Electrons in Cu4SiP8 [I41/a] was studied in r2SCAN + spin-orbit coupling, where its thermoelectric power (TEP) at 600 K with doping of 1e+18 per cubic centimetre equals -671 μV K⁻¹, its thermoelectric power (TEP) at 600 K with doping of 1e+19 per cubic centimetre equals -474 μV K⁻¹, its thermoelectric power (TEP) at 600 K with doping of 1e+20 per cubic centimetre equals -284 μV K⁻¹ and its thermoelectric power (TEP) at 600 K with doping of 1e+21 per cubic centimetre equals -116 μV K⁻¹.
Within HSE06 + spin-orbit coupling, electrons in Ga2TeSe4 [I4/m] is found to have a thermoelectric power (TEP) at 600 K with doping of 1e+18 per cubic centimetre of -614 μV K⁻¹, a thermoelectric power (TEP) at 600 K with doping of 1e+19 per cubic centimetre of -417 μV K⁻¹, a thermoelectric power (TEP) at 600 K with doping of 1e+20 per cubic centimetre of -234 μV K⁻¹ and a thermoelectric power (TEP) at 600 K with doping of 1e+21 per cubic centimetre of -98 μV K⁻¹.
Holes in RbAuO2 [Cmcm] was studied in HSE06 + spin-orbit coupling, where its thermoelectric power (TEP) at 600 K with doping of 1e+18 per cubic centimetre equals 794 μV K⁻¹, its thermoelectric power (TEP) at 600 K with doping of 1e+19 per cubic centimetre equals 596 μV K⁻¹, its thermoelectric power (TEP) at 600 K with doping of 1e+20 per cubic centimetre equals 398 μV K⁻¹ and its thermoelectric power (TEP) at 600 K with doping of 1e+21 per cubic centimetre equals 203 μV K⁻¹.
Electrons in Sr2SiO4 [Fddd] was studied in r2SCAN + spin-orbit coupling, where its thermoelectric power (TEP) at 600 K with doping of 1e+18 per cubic centimetre equals -478 μV K⁻¹, its thermoelectric power (TEP) at 600 K with doping of 1e+19 per cubic centimetre equals -283 μV K⁻¹ and its thermoelectric power (TEP) at 600 K with doping of 1e+20 per cubic centimetre equals -113 μV K⁻¹.
Within r2SCAN + spin-orbit coupling, electrons as charge carriers in Ag2CuAsO4 [P1] (remark: The undoped crystal's own electrons and holes change the coefficient by 10 μV/K or more up to 10¹⁸ per cm³ at 300 K, up to 10¹⁹ at 600 K and up to 10²⁰ at 900 K, and the second set's often at heavier doping and lower temperature too. Those values hang on the gap, and on giving electrons and holes the same relaxation time. r2SCAN usually makes a gap too narrow. HSE06 gives these bands a gap of 1.07 eV) is found to have a thermoelectric power (TEP) at 600 K with doping of 1e+18 per cubic centimetre of -220 μV K⁻¹, a thermoelectric power (TEP) at 600 K with doping of 1e+19 per cubic centimetre of -258 μV K⁻¹, a thermoelectric power (TEP) at 600 K with doping of 1e+20 per cubic centimetre of -204 μV K⁻¹ and a thermoelectric power (TEP) at 600 K with doping of 1e+21 per cubic centimetre of -50 μV K⁻¹.
Within HSE06 + spin-orbit coupling, hole carriers in LaYO2Se [P21/m] is found to have a thermoelectric power (TEP) at 600 K with doping of 1e+18 per cubic centimetre of 627 μV K⁻¹, a thermoelectric power (TEP) at 600 K with doping of 1e+19 per cubic centimetre of 429 μV K⁻¹, a thermoelectric power (TEP) at 600 K with doping of 1e+20 per cubic centimetre of 237 μV K⁻¹ and a thermoelectric power (TEP) at 600 K with doping of 1e+21 per cubic centimetre of 78 μV K⁻¹.
Within r2SCAN + spin-orbit coupling, electrons as charge carriers in Cs2PtF6 [P-3m1] (remark: The electrons are so heavy that they may hop rather than move in bands, which the calculation assumes) is found to have a thermoelectric power (TEP) at 600 K with doping of 1e+18 per cubic centimetre of -811 μV K⁻¹, a thermoelectric power (TEP) at 600 K with doping of 1e+19 per cubic centimetre of -613 μV K⁻¹, a thermoelectric power (TEP) at 600 K with doping of 1e+20 per cubic centimetre of -414 μV K⁻¹ and a thermoelectric power (TEP) at 600 K with doping of 1e+21 per cubic centimetre of -215 μV K⁻¹.
Within HSE06, electrons as charge carriers in SmCuPb [P63mc] is found to have a thermoelectric power (TEP) at 600 K with doping of 1e+18 per cubic centimetre of -22 μV K⁻¹, a thermoelectric power (TEP) at 600 K with doping of 1e+19 per cubic centimetre of -22 μV K⁻¹, a thermoelectric power (TEP) at 600 K with doping of 1e+20 per cubic centimetre of -24 μV K⁻¹ and a thermoelectric power (TEP) at 600 K with doping of 1e+21 per cubic centimetre of -27 μV K⁻¹.